Simulation summary

RPBE//rev-vdW-DF2 predicts that the reaction Mo(CH3NCH2)(N(CH3)2)* → Mo(N(CH3)2)* + CH3NCH2* on Mo(321) (remark: this method puts whole depositions too far uphill) has a reaction energy (each species adsorbed separately) of -0.06 eV.
r²SCAN+rVV10 predicts that the reaction O-H* + MoCl5 → O-MoCl4* + HCl at a full inhibitor layer of acetic acid (bound by AcOH + OH* → C2H3O2* + H2O; 5.4 per nm²), less one molecule per cell, on amorphous Al2O3 film surface with an areal OH density of 7.2/nm² (simulation cell cross-section 1.11 nm²) (remark: not checked against measurements; a surface atom is drawn up, over an unknown barrier; one patch of a glass that a learned potential made; the reference layer relaxed to a lower form; the slab has a lower form) has a reaction energy (from the separated reactants to the adsorbed products) of -0.54 eV and a reaction energy (from the separated reactants to the separated products) of 0.03 eV.
rev-vdW-DF2 predicts that Ti(CH3CH(CH3)O)(NH2)(ad) → Ti(NH2)(ad) + CH3CH(CH3)O(ad) on TiN(100) (N/Ti termination) (remark: this method puts whole depositions too far uphill) has a reaction energy (each species adsorbed separately) of 1.82 eV.
r²SCAN+rVV10//rev-vdW-DF2 gives the surface reaction CH3C(CH)CC(CH)CH3(ads) + O(ads) → CH3C(C)CC(CH)CH3(ads) + OH(ads) on Ru(10-11) (remark: not checked against measurements) a reaction energy (each species adsorbed separately) of 0.26 eV.
optB88-vdW//rev-vdW-DF2 predicts that the reaction Co(iPr-amd)2* → Co(CH3CH(CH2)NC(CH3)NCH(CH3)CH3)(iPr-amd)* + H* on Co/Si-terminated CoSi(100) (iPr-amd: N,N'-diisopropylacetamidinate) (remark: this method puts whole depositions too far uphill; close to its periodic image, so may depend on the cell's size) has a reaction energy (each species adsorbed separately) of -0.09 eV.
r²SCAN+rVV10 predicts that the reaction OH* + Hacac → acac* + H2O (Hacac = acetylacetone (enol)) on β-Si3N4(0001) with 6.0 OH and 6.0 NH per nm² (1.50 nm² cell) (remark: not checked against measurements; the slab has a lower form) has a reaction energy (from the separated reactants to the adsorbed products) of -0.32 eV, a reaction energy (from the separated reactants to the separated products) of 0.16 eV and a desorption energy of the gaseous product of 0.48 eV.
ωB97M-V//r²SCAN+rVV10 gives the reaction O-H* + HfCp2Me2 → O-Hf(C5H5)Me2* + CpH (HfCp2Me2 = bis(cyclopentadienyl)dimethylhafnium) on methylated amorphous SiO2 (a model of SiOCH), with 2.8 Si-CH3 and 1.4 OH per nm² (1.45 nm² cell) (remark: not checked against measurements; one patch of a glass that a learned potential made; the slab may have a lower form) a reaction energy (from the separated reactants to the adsorbed products) of -0.90 eV, a reaction energy (from the separated reactants to the separated products) of -0.37 eV and a desorption energy of the gaseous product of 0.53 eV.
rev-vdW-DF2 predicts that the reaction HBr* + O* → OH* + Br* on Si-terminated tetragonal MoSi2(112) (remark: not checked against measurements) has a reaction energy (each species adsorbed separately) of -1.71 eV.
rev-vdW-DF2 gives CH3CHOH(ads) → CH2CHOH(ads) + H(ads) on the Cu(111) surface (remark: not checked against measurements) a reaction energy (each species adsorbed separately) of -0.03 eV.
optB88-vdW//rev-vdW-DF2 predicts that the reaction Si2H6* → 2 SiH3* on Si-terminated C54-TiSi2(111) precovered with 8.8 Br per nm² (cell cross-section 1.36 nm^2) (remark: not checked against measurements; the surface itself rearranges; an adsorbed state may be short-lived; the layer has a lower arrangement that the search missed; may include a further rebuilding of the surface; the layer is metastable) has a reaction energy (each species adsorbed separately) of 1.10 eV.
optB88-vdW//rev-vdW-DF2 gives HCOO(ads) → HCO(ads) + O(ads) on the Rh(111) surface (remark: not checked against measurements) a reaction energy (each species adsorbed separately) of 0.36 eV.
RPBE//rev-vdW-DF2 gives CH2OH(a) → CHOH(a) + H(a) on Al3Sc(111)-Al/Sc (remark: not checked against measurements) a reaction energy (each species adsorbed separately) of 0.02 eV.